Computed values

formula	space group	system	functional	remark	result
ordered Mg0.25Cd0.75O	Pmmm	point defect N_{O}, 1g (0, 0.5, 0.5)	r2SCAN with HSE06 band edges	further charges may be stable	number of unpaired spins in charge state 0 1; number of unpaired spins in charge state -1 0.00
Hf3ZrO8	P-1	Mn on Hf's site, site 2i at 0.22 0.21 0.98	r2SCAN with HSE06 band edges	-	number of unpaired spins in charge state +1 2; number of unpaired spins in charge state 0 3; number of unpaired spins in charge state -1 4; number of unpaired spins in charge state -2 5
InHgAsSe	R3m	point defect V_{Hg}	r2SCAN+rVV10 with HSE06 band edges	further charges may be stable	number of unpaired spins in charge state -1 1
BeGeN2	I-42d	point defect O_{N}	r2SCAN with HSE06 band edges	-	number of unpaired spins in charge state +1 0.00; number of unpaired spins in charge state 0 1; number of unpaired spins in charge state -1 0.00